Calculated properties

Cu$_2$SbAsS$_8$ in C2, No. 5
functional: r²SCAN+D3(BJ)-ATM+SOC
remark: doubtful
effective mass of electrons: 0.90 mₑ

Pb$_3$CdS$_4$ in C2/m, No. 12
functional: mBJ
remark: doubtful
effective mass of electrons: 0.33 mₑ

TiPtAu in P4/nmm, No. 129
functional: GGA-PBEsol
remark: without LO-TO splitting
top zone-centre optical mode: 267 cm-1

Ag$_2$InGaTe$_4$ in I$\bar{4}$2m, No. 121
functional: GGA-PBEsol
lowest optical phonon frequency at Γ (imaginary shown as negative): 33.25 cm-1
average lattice thermal conductivity at 300 K: 2.372 W/m-K
in-plane (⊥ c) lattice thermal conductivity at 300 K: 2.532 W/m-K
lattice thermal conductivity κ$_L$ along c at 300 K: 2.051 W/m-K
mean phonon thermal conductivity κ$_{ph}$ at 300 K, excluding phonon-isotope scattering: 2.387 W/m-K